Computed values

Cd2Ba2As3 [No. 12]
functional: r2SCAN+rVV10
mean force-constant self-term for Ba: 67 N/m
mean force-constant self-term for Cd: 70 N/m
mean force-constant self-term for As: 94 N/m

Ca3TaO6 [R-3]
functional: r²SCAN
percent change in lattice parameter a per 1% change in volume: 0.29
Δc/c_0 in percent at a ΔV/V_0 of 1%: 0.42

Zn2VO7P [No. 8]
functional: r²SCAN
high-frequency relative permittivity: 4.01
ε_ion: 11.0
RI: 2.00
birefringence magnitude: 0.041
sub-gap reflectivity R: 0.112
electronic polarizability: 14.9 Å³ per formula unit

WLi4O5 [No. 2], at 300 K
functional: r²SCAN
median free path ℓ of the phonons that carry heat: 18 nm
median speed of heat-carrying phonons: 3.5 km/s
median phonon lifetime (heat-carrying modes): 5.0 ps

SrNH [Pnma]
functional: r²SCAN
static k value: 32.9

Al2Se2S [Imm2]
functional: r2SCAN+rVV10 and r2SCAN
C11: 101 GPa
C12: 4.9 GPa
C13: 21.6 GPa
C22: 89.9 GPa
C23: 23.2 GPa
C33: 47.3 GPa

Y3Au3Sb4 [I-43d]
functional: r²SCAN
maximum squared thickness-shear coupling factor: 6.9 %
highest e_31,f under substrate clamping: 1.07 C/m²
energy-harvesting figure of merit FOM_max: 4.0 GPa

double perovskite RuDySr2O6
functional: r²SCAN
one-dimensional rms displacement of Sr atoms at 298 K: 0.088 Å
one-dimensional rms displacement of Dy atoms at 298 K: 0.062 Å
one-dimensional rms displacement of Ru atoms at 298 K: 0.053 Å
one-dimensional rms displacement of O atoms at 298 K: 0.090 Å